Simulation summary

r2SCAN meta-GGA predicts that Si: silicon with 2 B and 1 N added, and 2 Si removed, in charge state −1, structure d2b167 has an E − E_initial of -0.70 eV.